- Ti₄Ba₄P₇N (I4̄2m, no. 121): r²SCAN calculated density 4.156 g/cm³, average nearest-neighbour interatomic distance 2.524 Å, cell parameter a 6.508 Å, lattice constant c 18.33 Å, mean nearest-neighbour distance of N 2.150 Å, mean nearest-neighbour distance of P 2.377 Å